DFT results

crystal & symmetry & case & functional & largest paramagnetic-state d-shell local moment at long times [μ_B] & largest instantaneous d-shell magnetic moment [μ_B] \\
\hline
L12 trinickel aluminide & - & substitutional Nb impurity at the Al site (Nb$_{Al}$), 1 out of 8 & PBEsol+DMFT & 0.143 & 1.722 \\
Sn$_4$CrSe$_8$ & No. 166 & neutral missing Sn atom (v$_{Sn}$) (site 1 of 2), supercell size: 26 atoms & PBEsol+DMFT & 3.139 & 3.378 \\